Computed values

Within r2SCAN, a dilute Fe impurity in CoSi2Ta2 (C2/m) is found to have a Co-site substitutional solution enthalpy of Fe of -0.29 eV, a solution energy of Fe on the Co site at saturation of 0.16 eV and a change in supercell volume on replacing one cobalt atom with iron of 0.6 Å3.